compound, case, method, remark, "solute segregation energy, referenced to a substitutional site in bulk NiSi (negative values favour segregation) [eV]"
Mn substituting for Si at the (111) twin boundary in MnP-type NiSi, "substituting on the most open Si site, one solute atom per 1.14 nm²", r²SCAN, not checked against measurements, 0.11